DFT results

At the DFT (r2SCAN) level, Zr2InSb2 (P4/mbm) shows an unscreened free-carrier plasma energy ħω_p of 2.61 eV, a smallest principal Drude plasma energy ħω_p of 2.47 eV, a lowest-energy plasmon of 15.59 eV, a solar absorptance at zero transmittance of 50 %, a VLT (10 nm film) of 24 % and a spectral extent of optical hyperbolicity of 0.00 eV.

At the DFT (r2SCAN) level, Ca3Ru4Si4 (I-43m, cubic) shows an unscreened free-carrier plasma energy ħω_p of 1.80 eV, a lowest-energy plasmon of 16.99 eV, a −Re(ε)/Im(ε) at a wavelength of 633 nm of 0.24, a solar absorptance at zero transmittance of 46 %, a VLT (10 nm film) of 40 % and an average interband dielectric loss factor ε″ over the 800–2500 nm band of 40.

At the DFT (r2SCAN) level, Ca2Rh2Zn (Immm, orthorhombic) shows an unscreened free-carrier plasma energy ħω_p of 4.11 eV, a smallest principal Drude plasma energy ħω_p of 2.98 eV, a lowest-energy plasmon of 7.07 eV, a −Re(ε)/Im(ε) at a wavelength of 633 nm of 0.04, a solar absorptance at zero transmittance of 46 % and a VLT (10 nm film) of 34 %.

At the DFT (r2SCAN) level, MgZr6Zn2 (C2/m, monoclinic) shows an unscreened free-carrier plasma energy ħω_p of 2.86 eV, a smallest principal Drude plasma energy ħω_p of 2.62 eV, a lowest-energy plasmon of 15.35 eV, a −Re(ε)/Im(ε) at a wavelength of 633 nm of 0.02, a solar absorptance at zero transmittance of 39 % and a VLT (10 nm film) of 20 %.

At the DFT (r2SCAN) level, HfZrPdAu (P4mm, tetragonal) shows an unscreened free-carrier plasma energy ħω_p of 4.19 eV, a smallest principal Drude plasma energy ħω_p of 4.02 eV, a lowest-energy plasmon of 12.90 eV, a solar absorptance at zero transmittance of 45 %, a VLT (10 nm film) of 25 % and a spectral extent of optical hyperbolicity of 0.00 eV.

At the DFT (r2SCAN) level, Hf2GaN (R-3m, rhombohedral) shows an unscreened free-carrier plasma energy ħω_p of 4.70 eV, a smallest principal Drude plasma energy ħω_p of 4.40 eV, a lowest-energy plasmon of 16.23 eV, a −Re(ε)/Im(ε) at a wavelength of 633 nm of 0.02, a solar absorptance at zero transmittance of 43 % and a VLT (10 nm film) of 21 %.

According to DFT (r2SCAN), SrGaAl (P4/nmm, tetragonal) has an unscreened free-carrier plasma energy ħω_p of 2.77 eV, a smallest principal Drude plasma energy ħω_p of 1.05 eV, a lowest-energy plasmon of 12.04 eV, a solar absorptance at zero transmittance of 45 %, a VLT (10 nm film) of 13 % and a spectral extent of optical hyperbolicity of 0.34 eV.

At the DFT (r2SCAN) level, Ba2Pd4Ge3Bi (P-4m2, tetragonal) shows an unscreened free-carrier plasma energy ħω_p of 3.96 eV, a smallest principal Drude plasma energy ħω_p of 2.47 eV, a lowest-energy plasmon of 11.71 eV, a −Re(ε)/Im(ε) at a wavelength of 633 nm of 0.72, a solar absorptance at zero transmittance of 39 % and a VLT (10 nm film) of 43 %.

At the DFT (r2SCAN) level, Zr6Cu16Al7 (Fm-3m) shows an unscreened free-carrier plasma energy ħω_p of 2.06 eV, a lowest-energy plasmon of 15.87 eV, a −Re(ε)/Im(ε) at a wavelength of 633 nm of 0.18, a solar absorptance at zero transmittance of 40 %, a VLT (10 nm film) of 24 % and an average interband dielectric loss factor ε″ over the 800–2500 nm band of 54.

At the DFT (r2SCAN) level, Nb4GaGe (P4/mcc, tetragonal) shows an unscreened free-carrier plasma energy ħω_p of 3.71 eV, a smallest principal Drude plasma energy ħω_p of 3.03 eV, a lowest-energy plasmon of 19.28 eV, a solar absorptance at zero transmittance of 42 %, a VLT (10 nm film) of 19 % and a spectral extent of optical hyperbolicity of 0.00 eV.

At the DFT (r2SCAN) level, Ni4GeP (Pnma, orthorhombic) shows an unscreened free-carrier plasma energy ħω_p of 3.63 eV, a smallest principal Drude plasma energy ħω_p of 3.16 eV, a lowest-energy plasmon of 20.48 eV, a −Re(ε)/Im(ε) at a wavelength of 633 nm of 0.08, a solar absorptance at zero transmittance of 43 % and a VLT (10 nm film) of 23 %.

At the DFT (r2SCAN) level, Pd5Pt2Cu (I4/mmm, tetragonal) shows an unscreened free-carrier plasma energy ħω_p of 5.76 eV, a smallest principal Drude plasma energy ħω_p of 5.03 eV, a lowest-energy plasmon of 23.64 eV, a −Re(ε)/Im(ε) at a wavelength of 633 nm of 1.1, a solar absorptance at zero transmittance of 23 % and a VLT (10 nm film) of 22 %.

At the DFT (r2SCAN) level, Hf6MnZn5 (Immm, orthorhombic) shows an unscreened free-carrier plasma energy ħω_p of 2.36 eV, a smallest principal Drude plasma energy ħω_p of 2.05 eV, a lowest-energy plasmon of 16.28 eV, a solar absorptance at zero transmittance of 45 %, a VLT (10 nm film) of 17 % and a spectral extent of optical hyperbolicity of 0.00 eV.

According to DFT (r2SCAN), CrMnRuSi (F-43m, cubic) has an unscreened free-carrier plasma energy ħω_p of 3.64 eV, a lowest-energy plasmon of 19.77 eV, a solar absorptance at zero transmittance of 52 %, a VLT (10 nm film) of 22 % and an average interband dielectric loss factor ε″ over the 800–2500 nm band of 12.

At the DFT (r2SCAN) level, In3Sn (C2/m, monoclinic) shows an unscreened free-carrier plasma energy ħω_p of 9.32 eV, a smallest principal Drude plasma energy ħω_p of 9.00 eV, a lowest-energy plasmon of 11.54 eV, a −Re(ε)/Im(ε) at a wavelength of 633 nm of 2.0, a solar absorptance at zero transmittance of 11 % and a VLT (10 nm film) of 13 %.

According to DFT (r2SCAN), Pd5Ag (Cmmm, orthorhombic) has an unscreened free-carrier plasma energy ħω_p of 5.51 eV, a smallest principal Drude plasma energy ħω_p of 5.21 eV, a lowest-energy plasmon of 7.47 eV, a −Re(ε)/Im(ε) at a wavelength of 633 nm of 0.73, a solar absorptance at zero transmittance of 28 % and a VLT (10 nm film) of 24 %.